First-principles data

cubic NiSi2 [Fm-3m], C_{i} diffusion, rate-limiting transition state for 3D diffusion, C with 2 Si and 2 Ni neighbors; r²SCAN; vibrational energy ħω of C in the fixed host (lower of two modes across the path) 51 meV; vibrational energy ħω of C in the fixed host (higher of two modes across the path) 101 meV